Computed values

Within transition-state theory on optB88-vdW//r2SCAN+rVV10, H2O adsorbed on a full inhibitor layer of acetic acid (bound by AcOH + OH* → C2H3O2* + H2O; 3.4 per nm²) on OH-terminated amorphous SiO2 (4.1 OH nm⁻²) (slab cell with a surface area of 1.45 nm²) (remark: r2SCAN+rVV10 missed its lab check on layers' densities and losses; one patch of a glass that a learned potential made; the slab has a lower form) is found to have an Arrhenius activation energy of molecular desorption at 250 °C of 0.49 eV, a lg(k_des/s⁻¹), molecular desorption, T = 150 °C of 10.2, a lg(k_des/s⁻¹), molecular desorption, T = 250 °C of 11.3, a lg(k_des/s⁻¹), molecular desorption, T = 350 °C of 12.1 and a lg(k_des/s⁻¹), molecular desorption, T = 450 °C of 12.6.

Within transition-state theory on rev-vdW-DF2//r2SCAN+rVV10, tris(tert-butoxy)(hydroxy)silane adsorbed on amorphous Si3N4, surface groups: 4.3 NH2/nm² + 4.3 NH/nm² (slab cell with a surface area of 1.16 nm²) (remark: not checked against measurements; crowded by its periodic images; one patch of a glass that a learned potential made; the slab has a lower form) is found to have an Arrhenius activation energy of molecular desorption at 250 °C of 1.23 eV, a lg(k_des/s⁻¹), molecular desorption, T = 150 °C of 5.0, a lg(k_des/s⁻¹), molecular desorption, T = 250 °C of 7.8, a lg(k_des/s⁻¹), molecular desorption, T = 350 °C of 9.7 and a lg(k_des/s⁻¹), molecular desorption, T = 450 °C of 11.1.

HfI4 adsorbed on a full inhibitor layer of aniline (bound by aniline + OH* → C6H6N* + H2O; 4.2 per nm²), less one molecule per cell, on OH-terminated amorphous HfO2 (6.7 OH nm⁻²) (slab cell with a surface area of 1.19 nm²) was studied in transition-state theory on optB88-vdW//r2SCAN+rVV10 (remark: not checked against measurements; one patch of a glass that a learned potential made; with estimated vibrations), where its Arrhenius activation energy of molecular desorption at 250 °C equals 0.76 eV, its lg(k_des/s⁻¹), molecular desorption, T = 150 °C equals 8.7, its lg(k_des/s⁻¹), molecular desorption, T = 250 °C equals 10.5 and its lg(k_des/s⁻¹), molecular desorption, T = 350 °C equals 11.6.

Aniline adsorbed on bare ruthenium(10-10) (slab cell with a surface area of 0.92 nm²) was studied in transition-state theory on rev-vdW-DF2//r2SCAN+rVV10 (remark: this method missed its lab check on desorption; its electronic state is in doubt; r2SCAN+rVV10's magnetism here may be an artefact), where its Arrhenius activation energy of molecular desorption at 250 °C equals 2.87 eV, its lg(k_des/s⁻¹), molecular desorption, T = 150 °C equals -14.9, its lg(k_des/s⁻¹), molecular desorption, T = 250 °C equals -8.3, its lg(k_des/s⁻¹), molecular desorption, T = 350 °C equals -3.9 and its lg(k_des/s⁻¹), molecular desorption, T = 450 °C equals -0.7.

Butanethiol adsorbed on W(110) surface covered by half a monolayer of oxygen on triply coordinated sites in a (2×1) pattern (slab cell with a surface area of 1.13 nm²) was studied in transition-state theory on rev-vdW-DF2//r2SCAN+rVV10 (remark: not checked against measurements), where its Arrhenius activation energy of molecular desorption at 250 °C equals 1.13 eV, its lg(k_des/s⁻¹), molecular desorption, T = 150 °C equals 4.3, its lg(k_des/s⁻¹), molecular desorption, T = 250 °C equals 6.9, its lg(k_des/s⁻¹), molecular desorption, T = 350 °C equals 8.6 and its lg(k_des/s⁻¹), molecular desorption, T = 450 °C equals 9.9.